formula & case & functional & remark & result \\
\hline
YF₃(010) facet & ligand transfer F* + Sn(acac)2 → acac* + SnF(acac), which hands acac to a top Y atom (originally bonded to 8 F), 1.66 nm² surface cell & r2SCAN+rVV10 & not checked against measurements & pre-reaction adsorption energy, negative for a bound state -1.17 eV; reaction energy at infinite separation of both reactants and products -0.11 eV; energy change from the separated reactants to the products as adsorbed, desorption not included -1.50 eV; desorption energy of the volatile product 1.39 eV; reaction energy from the separated reactants to the separated products, in the surface's lowest form found -0.31 eV \\
hydroxylated β-Ga2O3(010), with 5.8 terminal OH and 5.8 bridging OH per nm² & reaction OH* + EtOH → OEt* + H2O (surface group's replacement), 1.37 nm² cell & HSE06-D3(BJ)//r2SCAN+rVV10 & not checked against measurements & adsorption energy prior to reaction, negative for binding -0.95 eV; E_rxn (separated products vs. separated reactants) -0.10 eV; E_rxn with the gaseous product still adsorbed, relative to the separated reactants -0.69 eV; desorption energy of the gas-phase product 0.59 eV \\
2×1-reconstructed Si(001), otherwise H-terminated & reaction SiCl4(g) → SiCl3* + Cl* (dissociative adsorption) at neighbouring atoms of two dimers in one row (bare Si and bare Si), 2.36 nm² surface cell & HSE06-D3(BJ)//r2SCAN+rVV10 & not checked against measurements & adsorption energy prior to reaction, negative for binding -0.56 eV; E_rxn (product vs. separated reactants) -2.91 eV \\
clean Ni(111) surface & etch step SF6(g) → 3 F (each on 1 Ni) + SF3 (near the surface, with no covalent bond to it), where the SF3 is held as a cation (SF6 breaking its S-F bond), 0.83 nm² surface cell & r2SCAN+rVV10 & not checked against measurements & pre-reaction adsorption energy, negative for a bound state -0.28 eV; product energy with respect to the separated reactants -2.27 eV \\
LaF₃(0001) facet & ligand transfer F* + NbCl5 → Cl* + NbFCl4, which hands Cl to a top La atom (originally bonded to 9 F), 1.33 nm² surface cell & ωB97M-V//r2SCAN+rVV10 & not checked against measurements & pre-reaction adsorption energy, negative for a bound state -1.85 eV; reaction energy at infinite separation of both reactants and products -0.50 eV; energy change from the separated reactants to the products as adsorbed, desorption not included -1.21 eV; desorption energy of the volatile product 0.71 eV \\
otherwise bare AlN(112̄0) surface & reaction NH3(g) + C2H5* → NH2* + C2H6(g) (exchange with a surface group; the molecule's H atom bonds to the surface group's C atom, and the rest of the molecule stays on the surface) at a surface Al atom, H* on a neighboring N, 1.07 nm² periodic cell & RPBE//r2SCAN+rVV10 & not checked against measurements & adsorption energy prior to reaction (negative values indicate binding) -1.15 eV; energy of reaction ΔE_r (reactants and products both separated) -1.06 eV \\
α-cristobalite SiO2(101) with 4.9 single silanols per nm² & reaction O-Ge(OEt)3* + H2O → O-Ge(OH)(OEt)2* + EtOH (co-reactant's ligand exchange; following O-H* + Ge(OEt)4 → O-Ge(OEt)3* + EtOH; the grafted Ge is bonded to one O of the surface), 1.63 nm² cell & RPBE//r2SCAN+rVV10 & not checked against measurements & adsorption energy prior to reaction (negative values indicate binding) -0.43 eV; energy of reaction ΔE_r (reactants and products both separated) -0.07 eV; reaction energy from separated reactants to separated products at the most favorable site found -0.24 eV; net energy change for adsorption plus surface reaction, starting from separated reactants and excluding product desorption -0.24 eV; E_des of the gas-phase product 0.17 eV \\
clean GaN(0001)-2×2 with Ga adatoms & reaction SiH2Cl2(g) → SiH2Cl* + Cl* (dissociative adsorption; SiH2Cl goes to the Ga adatom and Cl to the Ga rest atom) at an adatom and the nearest rest atom (bare Ga and bare Ga), 1.05 nm² cell & r2SCAN+rVV10 & not checked against measurements & adsorption energy prior to reaction, negative for binding -0.66 eV; energy of reaction from isolated reactants to product, at the best site identified -2.20 eV \\